{"compound": "Ag5Mg5Sb", "space_group": "#156", "method": "r2SCAN+rVV10", "net moment [μB/atom]": 0.00}
{"compound": "CKN3", "space_group": "#1", "method": "HSE06", "theoretical least direct gap [eV]": 5.41, "density [g/cm³]": 1.84, "energy above competing phases [meV/atom]": 84}
{"compound": "B4CaMn", "space_group": "#55", "system": "(111) surface", "method": "r2SCAN", "surface energy [J/m2]": 2.15}
{"compound": "Ga3Al7Se15", "space_group": "Cc", "method": "Meep, on r2SCAN with the gap of HSE06", "wire-grid extinction ratio at 193 nm [dB]": 31.1, "wire-grid transmittance at 193 nm [%]": 25}